DFT results

We ran r²SCAN shifted to the HSE06 gap on NaPb2AlF8 (sodium lead aluminum fluoride) (space group P-1) and found that its refractive index at long wavelengths is 1.60, its electronic permittivity is 2.54, its refractive index at 589 nm is 1.62, its birefringence at long wavelengths is 0.043, its birefringence at 589 nm is 0.045 and its Abbe number is 43.

When Rb3FeS3 (rubidium iron sulfide) (space group Cmce) is calculated with r²SCAN+rVV10 shifted to the HSE06 gap, the refractive index at long wavelengths is 1.98, the electronic permittivity is 3.92, the refractive index at 589 nm is 2.10, the birefringence at long wavelengths is 0.105, the birefringence at 589 nm is 0.150 and the Abbe number is 8.1.

We ran r²SCAN shifted to the HSE06 gap on LaSnF5 (space group C2/c) and found that its onset of direct absorption at 1 per μm is 5.20 eV, its calculated onset above band gap is 0.07 eV, its onset of direct absorption at 10 per μm is 5.32 eV, its direct absorption at 589 nm is 0.00 per μm and its efficiency of an ideal solar cell 0.5 μm thick by direct absorption is 0.0 %.

When Ca2Rh2As (calcium rhodium arsenide) (space group C2/c) is calculated with r2SCAN, the mean Bader charge (Ca) is 1.35 e, the mean Bader charge (Rh) is -1.06 e and the mean Bader charge (As) is -0.58 e.